DFT results

crystal & case & method & minimum bond length from adsorbed-species nitrogen to surface ruthenium [Å] \\
\hline
atomic N on Cp-precovered Ru(0001) (1.9 Cp/nm²) & 1.59 nm² of surface per periodic cell & rev-vdW-DF2 & 1.91 \\